{"formula": "Ca3Al2Si2", "sg": "Immm, #71", "case": "(010) face, 11.1 Å thick film", "xc": "HSE12", "calculated energy gap [eV]": 0.0}
{"formula": "HfPd2Ag", "sg": "P4/mmm", "case": "(110) surface, 4.8 Å film", "xc": "r2SCAN meta-GGA", "electronic DOS in a window of about ±0.2 eV centered on the Fermi energy [states/eV per atom]": 0.420}
{"formula": "ZrPd2", "sg": "I4/mmm, #139", "case": "neutral carbon in an interstitial position, Zr-rich environment, 27 atoms per supercell", "xc": "PET-MAD-S 1.6 (machine-learned potential)", "defect formation enthalpy ΔH_f [eV]": 1.2}
{"formula": "reidite (ZrSiO4)", "sg": "I41/a", "case": "Co substituting for Si, 1 in 4", "xc": "PBEsol+SOC", "total magnetization of the cell [Bohr magnetons]": 4.963, "largest atomic spin magnetic moment [Bohr magnetons]": 3.012, "maximum absolute site-resolved orbital moment m_orb [Bohr magnetons]": 0.039}
{"formula": "RhPt2Ga2", "sg": "P-3m1, #164", "case": "neutral gallium antisite on the platinum site, supercell size: 45 atoms", "xc": "r2SCAN-L", "electronic DOS in a window of about ±0.4 eV centered on the Fermi energy [states/eV per atom]": 0.255}
{"formula": "Mg2RuH6", "sg": "Fm-3m", "xc": "DFT (PBEsol)", "formation enthalpy [eV/atom]": -0.4}
{"formula": "SrMnSi", "case": "(100) surface slab, about 10 Å thick, orientation given in the ordered crystal's axes, with barium in place of the outermost strontium", "xc": "HSE06 hybrid DFT", "electronic DOS in a window of about ±0.2 eV centered on the Fermi energy [states/eV per atom]": 0.296, "spin polarisation of the electronic states near the Fermi level [%]": 9.49, "largest atomic spin magnetic moment [Bohr magnetons]": 3.448}
{"formula": "VPO5", "sg": "P4/nmm, #129", "xc": "rVV10", "CBM effective mass [m0]": 1.99}
{"formula": "Hf2CSe MAX phase", "case": "neutral selenium antisite on the carbon site, 32-atom host supercell, chemical potentials taken from the elemental phases", "xc": "HSE06 hybrid DFT", "remark": "doubtful: it includes the strain energy of another functional's geometry", "defect formation enthalpy ΔH_f [eV]": 2.4}
{"formula": "CaSnHgO2Cl2", "sg": "Cm", "xc": "HSE12s", "calculated energy gap [eV]": 3.3}
{"formula": "LaScNi2Sn2", "sg": "P-3m1", "xc": "PBEsol+DMFT", "largest screened d-shell local moment in the paramagnetic phase [Bohr magnetons]": 0.059, "largest instantaneous d-shell moment m_inst [Bohr magnetons]": 0.988, "quasiparticle mass enhancement 1/Z": 1.186}
{"formula": "Pt3Pd", "sg": "P63/mmc, #194", "case": "(0001) face, 9.3 Å thick film", "xc": "HSE06 hybrid DFT", "remark": "doubtful: it includes the strain energy of another functional's geometry", "E_surf [J m-2]": 1.3}
{"formula": "SrMg6Au4", "sg": "P-6m2, #187", "case": "neutral magnesium monovacancy (12-fold site), supercell size: 33 atoms", "xc": "HISS", "electronic DOS in a window of about ±0.4 eV centered on the Fermi energy [states/eV per atom]": 0.347}
{"formula": "Mg3Y3Hg3Tl2In", "sg": "Imm2, #44", "xc": "PET-MAD-S 1.6 (machine-learned potential)", "bulk modulus K [GPa]": 57}
{"formula": "YAgSe2", "sg": "P-3m1, #164", "case": "(11-20) face, 4.0 Å thick film", "xc": "DFT-LDA", "electron affinity χ [eV]": 4.3}
{"formula": "Zr2NiZn3", "case": "(10-10) surface slab, around 9 Å in thickness, indices relative to the ordered structure's axes", "xc": "BEEF-vdW", "remark": "doubtful", "work function Φ [eV]": 3.9}